GaAl2BN4 (Pm)
functional: DFT (PBEsol)
ΔE_f: -1.0 eV per atom

ZnInPS (R3m)
functional: DFT (LDA)
ΔE_f: -0.5 eV per atom

V6GeSn (Pm-3)
functional: DFT (PBEsol)
ΔE_f: -0.2 eV per atom

Mg2PtAg (Fm-3m)
functional: DFT (PBEsol)
ΔE_f: -0.5 eV per atom

PtTiCuAl3 (Pmm2)
functional: r2SCAN-L
remark: doubtful: it includes the strain energy of another functional's geometry
ΔE_f: -0.5 eV per atom

Hf2Zr2C (P4/mmm)
functional: DFT (PBEsol)
ΔE_f: -0.3 eV per atom

SnGe3Si2N8 (R-3m)
functional: PET-OMat-S (machine-learned potential)
ΔE_f: -0.2 eV per atom

Ag2TaNb5O16 (P1)
functional: r2SCAN+D3(BJ)
remark: doubtful: it includes the strain energy of another functional's geometry
ΔE_f: -2.6 eV per atom

AgSbSe3 (Cmcm)
functional: DFT (PBEsol)
ΔE_f: -0.1 eV per atom

ZrV2CN2 (Imm2)
functional: r2SCAN+rVV10
ΔE_f: -1.2 eV per atom

Na4ZnP2 (R-3m)
functional: DFT (PBEsol)
ΔE_f: -0.4 eV per atom

ZrSn3Se8 (R-3m)
functional: rev-vdW-DF2
remark: doubtful: it includes the strain energy of another functional's geometry
ΔE_f: -0.5 eV per atom

Sn2GeSi5 (P-42m)
functional: DFT (LDA)
ΔE_f: 0.1 eV per atom

Ni2B (C2/m)
functional: revTPSS
remark: doubtful: it includes the strain energy of another functional's geometry
ΔE_f: -0.3 eV per atom
experiment: Ni2B (tetragonal, I4/mcm): formation enthalpy -63.8 kJ/mol, or -0.22 eV/atom (298 K)

La2Rh3Pt (R-3m)
functional: DFT (PBEsol)
ΔE_f: -0.8 eV per atom

InPS4 (I-4)
functional: vdW-DF-cx
remark: doubtful: it includes the strain energy of another functional's geometry
ΔE_f: -0.5 eV per atom